Computed values

An N atom (in C6H20HfN3O3Sn; bonded to 2 C, Sn and Hf) of the adsorbed product of the step Sn-O-H* + Hf(NMe2)4 → Sn-O-Hf(NMe2)3* + HNMe2 (earlier: SnCl4 binds at O-H and loses Cl as HCl, then H2O replaces the grafted group's Cl with OH, releasing HCl (three times)) on (101) surface of α-cristobalite SiO2 with a single-silanol density of 4.9 nm⁻² (adsorption density 0.61 nm⁻²) was studied in PBEsol ΔSCF on r2SCAN+rVV10 geometries (remark: its lab check passed, but had no case like this; the product may have lower forms), where its N 1s BE (vs. E_vac of the adsorbate-free surface, one-point calibration to experiment) equals 404.69 eV.

Within HSE06 ΔSCF on r2SCAN+rVV10 geometries, a surface N atom (bonded to 2 H and Si, and to Mo of the adsorbate; donating an H bond to N; level with the adsorbate-free surface's top heavy atom) beside the adsorbed product of the step Mo(CO)6 → Mo(CO)5* + CO on (0001)-oriented β-Si3N4 with surface concentrations of 6.0 × 10¹⁴ NH2/cm² and 6.0 × 10¹⁴ NH/cm² (adsorption density 0.67 nm⁻²) (remark: its lab check passed, but had no case like this; the product may have lower forms) is found to have a N 1s BE (vs. E_vac of the adsorbate-free surface, one-point calibration to experiment) of 402.39 eV and a nitrogen 1s core-electron binding energy shift (ΔCEBE) from the same level in the substrate of 1.95 eV.